Formula & Space group & Functional & Result & lab value \\
\hline
Ti$_3$B$_5$C & P$\bar{6}$2m, hexagonal & PBE & bulk modulus K 260 GPa & - \\
Ir$_3$Be$_4$ & R$\bar{3}$, rhombohedral & r2SCAN & calculated band gap 0.0 eV & - \\
MoO2Br2 & Cm & r2SCAN+rVV10 & E$_{form}$ -1.4 eV/atom & MoO2Br2 (phase not stated): formation enthalpy -150.4 kcal/mol, or -1.304 eV/atom (298 K) \\
Cr$_2$CoB$_2$ & Immm, orthorhombic & r2SCAN & bulk modulus K 238 GPa & - \\
sodium tetrafluoroborate & I$\bar{4}$, tetragonal & r2SCAN & mass density 1.42 g cm⁻³; cohesive energy E$_c$ 4.91 eV/atom & NaBF4 (Cmcm): density 2.47 g/cm³ (293.15 K) \\
MnMoSCl$_3$ & Pm, monoclinic & r2SCAN+U & net magnetization 0.0 Bohr magnetons per atom & - \\
Eu5Au11In4 & I4 & PBE & mass density 12.09 g cm⁻³; E$_{compound}$ − E$_{competing}$ phases 20 meV per atom; cohesive energy E$_c$ 3.25 eV/atom; DOS at E$_F$ 0.74 per eV per atom & - \\
rhombohedral S4 Sc3 U1 & R-3m, No. 166 & r2SCAN+rVV10 & V/N 18 Å³ per atom & - \\